Simulation summary

According to DFT-PBEsol, a Be-for-Al substitution in GaAlNAs in P3m1, no. 156 (under -1% of biaxial strain in the (0001) plane (on the ordered crystal's own axes), 1 in 9) has a substitutional energy of -0.26 eV.
At the r2SCAN+D3(BJ)-ATM level, an In-for-Zn substitution in Mg$_5$Zn$_2$O$_7$ in C2/m, no. 12 (1 in 6) (remark: doubtful: it includes the strain energy of another functional's geometry) shows a substitutional energy of 2.73 eV.
According to DFT-PBEsol, a Ru-for-Ni substitution in CoPdNiSi$_6$ in P3m1, no. 156 (1 in 4) has a substitutional energy of -0.06 eV.
According to DFT-PBE, Pb substituting for In in wurtzite InN in P63mc (1 in 18) (remark: doubtful: it includes the strain energy of another functional's geometry) has a substitutional energy of 1.62 eV.
According to rev-vdW-DF2, an As-for-Se substitution (site 3 of 3) in TiMo$_3$Se$_3$Te$_5$ in P3m1, no. 156 (1 in 9) has a substitutional energy of 1.15 eV.
At the DFT-PBEsol level, Pb substituting for Tl in Pt5TlSi in P4/mmm (under +2.25% of biaxial strain in the (001) plane (on the ordered crystal's own axes), 1 in 4) shows a substitutional energy of -0.39 eV.
At the DFT-PBE level, an Ag-for-Na substitution in villiaumite (NaF) (1 in 16) (remark: doubtful: it includes the strain energy of another functional's geometry) shows a substitutional energy of 3.66 eV.
According to DFT-PBEsol, a W-for-Nb substitution in ordered LiTa$_{0.5}$Nb$_{0.5}$O$_3$ in R-3, no. 148 (1 in 4) (remark: doubtful) has a substitutional energy of 2.44 eV.
According to DFT-PBEsol, a Ge-for-P substitution (next to 2 Cd and 2 Ta) in Cd$_2$GaTaP$_4$ in Pmm2, no. 25 (1 in 16) has a substitutional energy of 1.62 eV.
At the revTPSS level, a F-for-O substitution (site 1 of 2) in Rb$_3$TaO$_8$ in I-42m, no. 121 (1 in 16) (remark: doubtful: it includes the strain energy of another functional's geometry) shows a substitutional energy of -2.23 eV.
According to WC, Ti substituting for Zr in ZrO2 in P42/nmc (1 in 8) (remark: doubtful: it includes the strain energy of another functional's geometry) has a substitutional energy of 1.23 eV.
At the DFT-PBEsol level, Nb substituting for Ge (site 1 of 2) in HfZrGe2O8 in I-4 (1 in 4) (remark: doubtful: it includes the strain energy of another functional's geometry) shows a substitutional energy of -2.26 eV.
According to SevenNet-0 (machine-learned potential), a Cu-for-Hg substitution in ordered Hg$_{0.5}$Zn$_{0.5}$Se$_{0.5}$Te$_{0.5}$ in R3m, no. 160 (1 in 7) has a substitutional energy of 0.14 eV.
According to PET-OMat-S (machine-learned potential), a Ge-for-Al substitution (next to 9 Al and 5 Ru) in Ru$_2$Al$_3$ in I4/mmm, no. 139 (1 in 15) has a substitutional energy of 0.31 eV.
At the SevenNet-0+D3(BJ) (machine-learned potential) level, a N-for-O substitution (site 1 of 4) in ScAlTa$_2$O$_8$ in Imm2, no. 44 (1 in 24) shows a substitutional energy of 5.06 eV.
According to PW91, a Bi-for-Te substitution (next to 3 Be and 1 Cd) in BeCd$_2$Te$_3$ in P3m1, no. 156 (1 in 12) (remark: doubtful: it includes the strain energy of another functional's geometry) has a substitutional energy of 1.82 eV.
At the DFT-r2SCAN level, Al substituting for Si (site 3 of 5) in Si5C2Ge3 in Cm (1 in 15) (remark: doubtful: it includes the strain energy of another functional's geometry) shows a substitutional energy of 0.27 eV.
At the DFT-r2SCAN level, a Rb-for-K substitution in KO$_3$Br in R3m, no. 160 (1 in 7) shows a substitutional energy of -0.05 eV.
At the PBE+D3(BJ) level, a Sb-for-S substitution in B$_2$S$_2$Te in I4$_1$md, no. 109 (1 in 12) (remark: doubtful: it includes the strain energy of another functional's geometry) shows a substitutional energy of 2.24 eV.
According to DFT-r2SCAN, a Zr-for-Nb substitution (site 1 of 3) in HfTa$_2$Nb$_3$N$_6$ in Pm, no. 6 (1 in 6) has a substitutional energy of -1.11 eV.
According to PET-OMat-S+D3(BJ) (machine-learned potential), a Ga-for-Sn substitution in SnPtS$_2$Se$_2$ in P3m1, no. 156 (1 in 4) has a substitutional energy of 0.05 eV.
According to DFT-PBEsol, an In-for-Ga substitution (site 3 of 5) in Ga$_5$AlAs$_6$ in P3m1, no. 156 (1 in 15) has a substitutional energy of 0.29 eV.
At the DFT-r2SCAN level, an O-for-N substitution in TiMoN in C2/c, no. 15 (1 in 10) (remark: doubtful: it includes the strain energy of another functional's geometry) shows a substitutional energy of -1.54 eV.
According to RPBE, a S-for-N substitution (site 3 of 3) in Zr$_6$CN$_3$ in R3, no. 146 (1 in 9) (remark: doubtful: it includes the strain energy of another functional's geometry) has a substitutional energy of 0.73 eV.